Computed values

r2SCAN meta-GGA gives the (11-20) face of AuSnU in P63/mmc (film 5.0 angstroms in thickness) a calculated band gap E_g of 0.00 eV. Experimentally, bulk AuSnU (CaIn2 type, P63/mmc) has a band gap of 0 eV (metallic, no gap).
r2SCAN meta-GGA gives the (101) face of Ag4MgPd5 in P4/mmm (film 6.2 angstroms in thickness) a calculated band gap E_g of 0.00 eV.
DFT (PBEsol) predicts that Cl3F3LuY in Fmm2 has a calculated band gap E_g of 4.33 eV.
HSE06 hybrid DFT predicts that GaHO3S in P-1 has a calculated band gap E_g of 5.81 eV.
mTASK predicts that CsHNaP in P3m1 has a calculated band gap E_g of 3.86 eV.
DFT (PBEsol) predicts that Ag5AuCu2 in Pmm2 has a calculated band gap E_g of 0.00 eV.
SG4 gives the (10-10) surface of PtCu4Ga in P-3m1 (7.2 Å film) a calculated band gap E_g of 0.00 eV.
HSE06 hybrid DFT gives the (11-20) surface of BaLaPd2P2 in P-3m1 (6.3 Å film) a calculated band gap E_g of 0.00 eV.
r2SCAN meta-GGA predicts that the (110) face of C2CuNa in P4/mmm (film 13.1 angstroms in thickness) has a calculated band gap E_g of 1.26 eV.
HSE06 hybrid DFT gives the (001) surface of NiAu in P4/nmm (6.9 Å film) a calculated band gap E_g of 0.00 eV.
HISS predicts that the (100) face of IrB (iridium monoboride) in P4/nmm (film 12.8 angstroms in thickness) has a calculated band gap E_g of 0.00 eV.
r2SCAN meta-GGA predicts that the (110) face of CsCl-type neptunium arsenide in Pm-3m (film 9.7 angstroms in thickness) has a calculated band gap E_g of 0.00 eV.
HISS+SOC gives ordered Cs0.5Rb0.5Ag3Te0.5S1.5 in Cm a calculated band gap E_g of 2.98 eV.
HSE06 hybrid DFT gives the (110) face of AgCa5 in P4/mmm (film 5.3 angstroms in thickness) a calculated band gap E_g of 0.00 eV.
rMS-RPBEl predicts that PdTiZn2 in F-43m has a calculated band gap E_g of 0.00 eV.
HSE06 hybrid DFT predicts that the (100) surface of Sc2MoGa5 in I4mm (9.2 Å film) has a calculated band gap E_g of 0.00 eV.